Calculated properties

DFT (r2SCAN) run on elemental rhodium (Fm-3m), Cu_Rh + N_i defect complex, supercell of 108 sites, pair distance 4.26 Å, 1 shared host neighbour, N with 6 neighbouring Rh finished: nearest N–Rh separation = 2.00 angstrom